First-principles data

Calculations on K2Te2O5 (space group P21/c, No. 14) with HSE yield a calculated smallest valence-to-conduction band separation at the same k-point of 4.76 eV, a calculated Eg (with SOC) of 4.61 eV and a calculated smallest same-k valence-to-conduction gap with SOC of 4.74 eV.
With r²SCAN, we obtain for protactinium americium oxide (Pa2AmO7) (space group R-3m, No. 166) a calculated smallest valence-to-conduction band separation at the same k-point of 0.61 eV and a calculated Eg (with SOC) of 0.34 eV.
With r²SCAN, we obtain for strontium gold oxide (SrAuO2) (space group Pmma, No. 51) a 5d-projected electron count per Au site in the occupied bands of 9.2, an Au 5d-band center vs. EF (occupied states) of -4.35 eV, a 2p-projected electron count per O site in the occupied bands of 5.1 and an O 2p-band center vs. EF (occupied states) of -3.70 eV.
With r2SCAN+U+rVV10, we obtain for K3SrMn2Cl9 (space group P-3m1) a ΔE_hull of 70 meV/atom and a mass density of 2.49 g/cm^3.